Calculated properties

1. clean Si(001)-2×1, band of the twist of SiH2 bonded to two Si (mixed with the motion of the slab's own bonds; one mode per cell) at the reacting site after the step SiH2(g) → SiH2* (at the two atoms of one dimer (bare Si and bare Si)), 2.4 nm² cell: DFT (PBEsol) (remark: not checked against measurements; the product may have lower forms) IR intensity per cell with the field normal to the surface 0.0 km/mol
2. low-cristobalite SiO2(101) (single-silanol coverage: 4.9 nm⁻²), band of the umbrella of SiH3 bonded to O (mixed with the Si-O stretch of O bonded to Hf and Si; antisymmetric Hf-O stretch of O bonded to Hf and Si; the higher in wavenumber of 2 such; one mode per cell) at the reacting site after the step Hf-O-H* + SiH3(NiPr2) → Hf-O-SiH3* + HNiPr2 (earlier: HfCl4 binds at O-H and loses Cl as HCl, then H2O replaces the grafted group's Cl with OH, releasing HCl (three times)), 1.6 nm² supercell: r2SCAN+rVV10 (remark: not checked against measurements; the product may have lower forms) IR intensity per cell with the field normal to the surface 360 km/mol
3. (0001) face of beta-Si3N4 carrying 6.0 NH2 sites and 6.0 NH sites per nm², band of the scissor of NH2 bonded to Si (4 modes per cell) at the reacting site before the step N-H* + Hf(MeCp)2Me(OMe) → N-Hf(MeCp)2(OMe)* + CH4, 1.5 nm² supercell: DFT (PBEsol) (remark: not checked against measurements) IR intensity per cell with the field normal to the surface 120 km/mol